crystal & symmetry & method & result \\
\hline
Sr$_2$ZnO$_2$I$_2$ & Cmce & r2SCAN+rVV10 & ΔH$_f$ -2.20 eV atom⁻¹ \\
Tl$_3$SbS$_3$ & R3m & r2SCAN+rVV10 & O$_2$ uptake by weight in the first reaction step 7.7 % \\
Te4O11F2 & C2/c & r2SCAN & atomic volume 11.6 A^3/atom \\
CaMnAs2 & P21/m & r2SCAN linear response & Weiss temperature from linear-response exchange parameters -2766 K \\